Within DFT-PBEsol, TaNb3Pt5 (Imm2) is found to have a ΔEf of -0.51 eV/atom. Within DFT-PBEsol, triclinic ordered CdAs1.75P0.25 (P1, triclinic) is found to have a ΔEf of -0.02 eV/atom. Within DFT-HSE06, orthorhombic Mn6Rh5Pd (Cmmm, orthorhombic) (remark: doubtful: it includes the strain energy of another functional's geometry) is found to have a ΔEf of -0.52 eV/atom. A 2D slab of monoclinic tin sesquisulfide (P2_1/m, monoclinic) (layer number N = 1) was studied in DFT (LDA) (remark: doubtful: it includes the strain energy of another functional's geometry), where its ΔEf equals -0.42 eV/atom. Within SOGGA, trigonal FrAgSnCl6 (P312, trigonal) is found to have a ΔEf of -1.11 eV/atom. monoclinic ordered Al0.5In0.5As0.25Sb0.75 (C2, monoclinic) was studied in DFT-PBEsol, where its ΔEf equals -0.14 eV/atom. Within DFT-PBEsol, CdSnBi2 (I-42d) is found to have a ΔEf of 0.11 eV/atom. Experimentally, GeO2 (phase not stated) has a formation enthalpy of -580 kJ/mol (298 K). Within BEEF-vdW, orthorhombic germanium dioxide (Pna2_1, orthorhombic) (remark: doubtful: it includes the strain energy of another functional's geometry) is found to have a ΔEf of -1.62 eV/atom. trigonal ZrTa7C4 (P3m1, trigonal) was studied in DFT-PBEsol, where its ΔEf equals -0.64 eV/atom. hexagonal Zr6CuGaGe (P-6, hexagonal) was studied in DFT-r2SCAN, where its ΔEf equals -0.45 eV/atom. tetragonal ordered In0.2Ga0.8P (I-4m2, tetragonal) was studied in mBEEF (remark: doubtful: it includes the strain energy of another functional's geometry), where its ΔEf equals -0.42 eV/atom. tetragonal PdPt3Au2Zn2 (I4mm, tetragonal) was studied in DFT-PBEsol, where its ΔEf equals -0.29 eV/atom. WTa2Ru5 (Fmm2) was studied in DFT-HSE06, where its ΔEf equals -0.21 eV/atom. Within DFT-r2SCAN, Au2Sn3 (R-3c) is found to have a ΔEf of -0.06 eV/atom. tetragonal Pt5PdZn4 (P4/mmm, tetragonal) was studied in BEEF-vdW (remark: doubtful: it includes the strain energy of another functional's geometry), where its ΔEf equals -0.43 eV/atom. tetragonal VNiGa (I4mm, tetragonal) was studied in DFT (LDA) (remark: doubtful: it includes the strain energy of another functional's geometry), where its ΔEf equals -0.30 eV/atom. Within PET-OMAD-S (machine-learned potential), orthorhombic WPt2Ge3 (Pmc2_1, orthorhombic) is found to have a ΔEf of -0.32 eV/atom. trigonal Nb2Si3C5 (P3m1, trigonal) was studied in WC (remark: doubtful: it includes the strain energy of another functional's geometry), where its ΔEf equals 0.05 eV/atom. CsRb2Au3As2 (R-3m) was studied in r²SCAN+D3(BJ) (remark: doubtful: it includes the strain energy of another functional's geometry), where its ΔEf equals -0.58 eV/atom. monoclinic RhSb3Se3S5 (Cm, monoclinic) was studied in SevenNet-0 (machine-learned potential) (remark: doubtful: it includes the strain energy of another functional's geometry), where its ΔEf equals -0.20 eV/atom. Within SevenNet-0 (machine-learned potential), monoclinic PdPtIn2F12 (C2/m, monoclinic) (remark: doubtful: it includes the strain energy of another functional's geometry) is found to have a ΔEf of -1.74 eV/atom. monoclinic MnNb2S6 (C2/m, monoclinic) was studied in rVV10 (remark: not the ground state), where its ΔEf equals -0.97 eV/atom. Within DFT-PBEsol, tetragonal YFe4Sn6 (I-42m, tetragonal) is found to have a ΔEf of -0.21 eV/atom. Within DFT (LDA), tetragonal Hf2CrSi2 (P4/mbm, tetragonal) (remark: doubtful: it includes the strain energy of another functional's geometry) is found to have a ΔEf of -0.68 eV/atom. tetragonal Zr2AuZn (P4/mmm, tetragonal) was studied in PET-MAD-S 1.6 (machine-learned potential), where its ΔEf equals -0.41 eV/atom. orthorhombic Be2Cd3SSe4 (Imm2, orthorhombic) was studied in PET-OMat-S (machine-learned potential), where its ΔEf equals -0.65 eV/atom. tetragonal EuZn11 (I4_1/amd, tetragonal) was studied in DFT-r2SCAN, where its ΔEf equals -0.23 eV/atom. Within DFT-PBEsol, tetragonal ordered IrRhZnAl0.5In0.5 (P-42m, tetragonal) is found to have a ΔEf of -0.45 eV/atom. trigonal TiAg2F8 (P-3m1, trigonal) was studied in DFT-r2SCAN, where its ΔEf equals -2.31 eV/atom. Within WC, orthorhombic WPt2 (Cmcm, orthorhombic) (remark: doubtful: it includes the strain energy of another functional's geometry) is found to have a ΔEf of -0.36 eV/atom. monoclinic Cs2AgCoI4Cl2 (C2/m, monoclinic) was studied in DFT (LDA) (remark: doubtful: it includes the strain energy of another functional's geometry), where its ΔEf equals -1.07 eV/atom. Within DFT-PBEsol, trigonal Y3Sb2S (P-3m1, trigonal) is found to have a ΔEf of -1.49 eV/atom.